Computed values

Q: What does harmonic transition-state theory on RPBE//rev-vdW-DF2 give for the reaction Rh(hfac)(CO)2* → Rh(hfac)(CO)* + CO* on Rh(111) precovered with 5.7 CO per nm² (1.57 nm² cell, hfac: hexafluoroacetylacetonate) (remark: may be too fast, as any rise to the separated fragments isn't counted)?
A: The base-10 logarithm of the reaction probability per incident gas molecule at 300 °C, if not blocked by the layer is -20.8.

Q: What does harmonic transition-state theory on rev-vdW-DF2 give for the dissociation of adsorbed MoO<sub>2</sub>Br<sub>2</sub> into adsorbed MoOBr<sub>2</sub> and O on Si-precovered Mo(321) (5.4 Si atoms per nm²) (1.11 nm² cell) (remark: this method missed its lab check on clean surfaces' barriers; may be too fast, as any rise to the separated fragments isn't counted)?
A: The log10 of the probability of reaction per surface impingement from the gas at 300 °C is 0.0.

Task: estimate the harmonic transition-state theory on optB88-vdW//rev-vdW-DF2 result for Ti(CH<sub>3</sub>)Cl<sub>3</sub>(ads) → TiCl<sub>3</sub>(ads) + CH<sub>3</sub>(ads) on the Al-terminated (110) surface of Al<sub>3</sub>Ti at a CH<sub>3</sub> precoverage of 7.1 nm⁻² (1.4 nm² cell) (remark: the same calculation in rev-vdW-DF2 missed its lab check on clean surfaces' barriers; the layer has a lower arrangement that the search missed; the saddle has no imaginary mode on a rigid slab; the program warned about an electronic state; the search may have missed a lower arrangement of the layer; the layer is metastable; a lower path may have been missed; may be too fast, as any rise to the separated fragments isn't counted).
Answer: base-10 logarithm of the reaction probability per incident gas molecule at 300 °C, if not blocked by the layer -12.3

Q: What does harmonic transition-state theory on optB88-vdW//rev-vdW-DF2 give for the decomposition HCOOH* → HCO* + OH* at 1.6 (Cp) nm⁻² precoverage on Ir(211) (1.82 nm² cell) (remark: the same calculation in rev-vdW-DF2 missed its lab check on clean surfaces' barriers; any barrier to entering the layer is left out)?
A: The base-10 logarithm of the reaction probability per incident gas molecule at 300 °C, if not blocked by the layer is 0.0.